Crystal  Space group  System  Functional  Remark  Result
F-terminated amorphous HfO₂ (6.7 F nm⁻²)  -  surface F atom (bonded to 2 Hf, and to Hf of the adsorbate; 2.0 Å below the adsorbate-free surface's top heavy atom) beside intact adsorbed Hf(NMe2)4, at a coverage of 0.84/nm²  r2SCAN on r2SCAN+rVV10 geometries  one small patch, and a learned potential made the glass; the surface is metastable, as it has a lower form  Bader charge of F (ground state) -0.79 e; Bader charge of F (with the core hole, counting its charge) -0.04 e
interstitial-type H defect near the interface of an orthorhombic Hf₀.₅Zr₀.₅O₂(100) layer on non-crystalline Al₂O₃  -  at a depth of 6.4 Å inside orthorhombic Hf₀.₅Zr₀.₅O₂ measured from interface 1, with 1 O bond(s) in the +1 charge state and 1 Hf plus 2 Zr bonds in the -1 charge state  r2SCAN  one site in one model; a metastable level in HSE06; the H stays a proton, with its electrons on the stack's own atoms; the same calculation in HSE06 missed its lab check  transition level above valence band of orthorhombic Hf0.5Zr0.5O2 (+1/0) 4.29 eV; transition level above valence band of orthorhombic Hf0.5Zr0.5O2 (0/-1) 1.85 eV
(101)-oriented alpha-cristobalite SiO₂ with 4.9 Q3 Si-OH surface sites per nm²  -  band of the O-H stretch of weakly hydrogen-bonded OH bonded to Si (2 modes per cell) at the reacting site after the step O-SiMe3* + HfCl4 → O-HfCl3* + SiMe3Cl (earlier: SiMe3(NMe2) binds at O-H and loses NMe2 as HNMe2), lateral cell size 1.6 nm²  rev-vdW-DF2  such values missed their lab check in r2SCAN+rVV10; the product may have lower forms  harmonic wavenumber (intensity-weighted mean) 3645 cm-1
bare Mo(110)  -  band of the antisymmetric deformation of CH3 bonded to Al and Mo (mixed with the antisymmetric deformation of CH3 bonded to Al; the higher in wavenumber of 2 such; one mode per cell) at the reacting site after the step AlMe3 → AlMe2* + Me*, 1.1 nm² cell  rev-vdW-DF2  such values missed their lab check in r2SCAN+rVV10; the product may have lower forms  harmonic wavenumber 1381 cm-1
4H-SiC  -  Mg_{Si}–B_{C}, 4H polytype, charge -2, spin 1/2, on the quasi-cubic site of C and the quasi-cubic site of Si, about C3v symmetry, nucleus: Si with 4 C at 1.82 to 1.91 Å, 4.95 Å from the atom with the most spin, mean of 3 alike  PBEsol on HSE06 geometries  the isotropic part lacks core polarization  isotropic ²⁹Si hyperfine coupling a -3.05 MHz; axial ²⁹Si hyperfine coupling b (A∥ = a + 2b) -0.88 MHz
metathesis reaction WOF₄ + GeH₄ → WH(O)F₃ + GeH₃F in the gas phase  -  -  r2SCAN-D4//ωB97X-D3(BJ)  not checked against measurements  activation enthalpy at 298 K (from separated reactants, singlet path) 106.7 kJ/mol
reaction Ru(Me-amd)2(CO)2* → Ru(CH3NC(CH3)NCH2)(Me-amd)(CO)2* + H* on Al-terminated RuAl(100) precovered with 1.9 Me-amd per nm²  -  1.61 nm² cell, Me-amd: N,N'-dimethylacetamidinate  harmonic transition-state theory on optB88-vdW//rev-vdW-DF2  the same calculation in rev-vdW-DF2 missed its lab check on clean surfaces' barriers; any barrier to entering the layer is left out; may be too fast, as any rise to the separated fragments isn't counted  log10 of the reaction probability per collision from the gas (300 °C, if the layer doesn't block it) -0.2
gaseous SnCl3(OEt)  -  name: trichloro(ethoxo)tin  G0W0@ωB97X-D3(BJ)//ωB97X-D3(BJ)  not checked against measurements  binding energy of occupied level 2 (counted from the highest, with levels of like energy grouped) 11.5 eV; binding energy of occupied level 3 (counted from the highest, with levels of like energy grouped) 12.2 eV; binding energy of occupied level 4 (counted from the highest, with levels of like energy grouped) 12.6 eV; binding energy of occupied level 5 (counted from the highest, with levels of like energy grouped) 12.8 eV; binding energy of occupied level 6 (counted from the highest, with levels of like energy grouped) 13.8 eV; binding energy of occupied level 7 (counted from the highest, with levels of like energy grouped) 14.1 eV
bare bixbyite In2O3(111)  -  Cl atom (bonded to 2 In of the surface) of reacted TiCl4 (split into Cl3Ti (on In and O) and Cl (on In)), coverage 0.56 per nm²  r2SCAN+rVV10  other products may be lower  shortest bond length Cl-In (to the surface) 2.63 Å; longest bond length Cl-In (to the surface) 2.65 Å; height above the adsorbate-free surface's top heavy atom 0.9 Å
diamond cubic Si  Fd-3m  Ge on Si's site next to S on Si's site, charge +1, spin 1/2, about C3v symmetry, nucleus: Si with 3 Si at 2.35 Å and 1 Ge at 2.36 Å, 2.36 Å from the atom with the most spin, mean of 3 alike  HSE06  the isotropic part lacks core polarization  isotropic ²⁹Si hyperfine coupling a 11.8 MHz; axial ²⁹Si hyperfine coupling b (A∥ = a + 2b) 0.45 MHz
surface-bound Ni(C₂H₄)Cl on aluminum-terminated NiAl(100)  -  -  rev-vdW-DF2  -  shortest bond from adsorbate Ni to surface Al 2.35 Å; shortest bond from adsorbate Ni to surface Ni 2.72 Å; shortest bond from adsorbate C to surface Al 2.04 Å; shortest bond from adsorbate Cl to surface Al 2.28 Å; Ni-C bond length within the adsorbate 2.34 Å; longest C-H bond length within the adsorbate 1.12 Å
bilayer of GaSe-type GaInSe2 (Se-Ga-In-Se from the bottom) on SnSe2 in AbC CbbC stacking  -  stacking written from the bottom layer up, anion sites capitalized, lattice mismatch fully accommodated by strain  rev-vdW-DF2  not checked against measurements  electrostatic potential step (vacuum above minus below) -124.3 mV